Simulation summary

Al21Si2P10As9 [P3, No. 143], far configuration
functional: r²SCAN
remark: doubtful
E_int of the pair (< 0 for attraction): -0.067 eV

M-TaEuO4, chlorine substituting for oxygen (Cl_{O}) (3-fold site), 1 of 16 replaced
functional: GGA-PBEsol
substitution energy E_sub: 1.42 eV

CoPSe [Pca2_1, No. 29], (010) facet, 11.1 Å thick layer
functional: HISS
electron affinity: 4.08 eV

Y2I3 [C2/m, No. 12], zirconium substituting for yttrium (Zr_{Y}) (9-fold site), 1 of 12 replaced
functional: optB86b-vdW
M_tot per cell: 1 μB
largest single-site spin moment (m_max): 0.567 μB